DFT results

rev-vdW-DF2 predicts that CH3F adsorbed on N-terminated ε-TaN(10-11) has a shortest bond from adsorbate F to surface Ta of 2.25 Å, a longest C-H bond length within the adsorbate of 1.10 Å and a C-F bond length within the adsorbate of 1.46 Å.